Calculated properties

PBE+D3(BJ) predicts that a free-standing 2D crystal of Sn<sub>2</sub>Ge<sub>2</sub>Se<sub>3</sub>S<sub>5</sub> (remark: doubtful: it includes the strain energy of another functional's geometry) has a mixing energy relative to isostructural SnGeSe<sub>4</sub> and SnGeS<sub>4</sub> sheets of -1.445 meV per atom.
LAK predicts that a free-standing 2D crystal of Sn<sub>2</sub>Ge<sub>2</sub>SeS<sub>7</sub> (remark: doubtful: it includes the strain energy of another functional's geometry) has a mixing energy relative to isostructural SnGeSe<sub>4</sub> and SnGeS<sub>4</sub> sheets of 0.479 meV per atom.
DFT (PBEsol) gives a free-standing 2D crystal of Sn<sub>2</sub>Ge<sub>2</sub>Se<sub>5</sub>S<sub>3</sub> a mixing energy relative to isostructural SnGeSe<sub>4</sub> and SnGeS<sub>4</sub> sheets of -0.233 meV per atom.
SCAN gives a free-standing 2D crystal of SnGeSe<sub>3</sub>S (remark: doubtful: it includes the strain energy of another functional's geometry) a mixing energy relative to isostructural SnGeSe<sub>4</sub> and SnGeS<sub>4</sub> sheets of 0.562 meV per atom.